[PBEsol] 4H-SiC, erbium incorporated on the carbon sublattice, 4H structure, erbium relaxes away from the quasi-cubic carbon site, net charge +2, 1 electron unpaired (remark: from a small supercell, whose images affect the defect strongly): Er–Si distance (3rd to 4th nearest Si among the neighbors of Er and of its initial site) = 2.66 Å, k_stretch(Er–Si) for the 3rd–4th closest Si to Er among those adjacent to it or to its initial site = 7.5 eV/Å²